## diamond-cubic Ge [Fd-3m], Y on Ge's site, at the measured lattice, charge +1
r2SCAN meta-GGA results
remark: such values missed their lab check; one k-point can split like atoms by about 0.3 eV
initial-state Ge 2p ΔBE referenced to the defect-free host (1 atom, distance to defect center 2.5 Å, algebraic minimum over 2 nonequivalent sites at that distance): -0.41 eV
initial-state Ge 2p core-level binding energy shift relative to the pristine crystal, averaged over 2 atoms at 2.5 Å from the defect center (higher value of 2 inequivalent site types at that distance): -0.34 eV
defect-induced change in the 2p binding energy of one germanium atom 2.8 Å from the center of the defect (initial-state model, relative to the perfect crystal): 0.38 eV
mean initial-state Ge 2p binding energy shift of 3 atoms at 3.4 Å from the defect centre, relative to the pristine crystal: 0.37 eV
mean initial-state Ge 2p binding energy shift of 3 atoms at 4.0 Å from the defect centre, relative to the pristine crystal: 0.35 eV
mean initial-state Ge 2p binding energy shift of 2 atoms at 4.2 Å from the defect centre, relative to the pristine crystal: -0.01 eV

## zinc-blende SiGe, point defect Wᵢ, an ordered alloy, charge 0
r2SCAN meta-GGA results
remark: such values missed their lab check; one k-point can split like atoms by about 0.3 eV
mean initial-state Ge 2p binding energy shift of 6 atoms at 2.8 Å from the defect centre, relative to the pristine crystal: 0.02 eV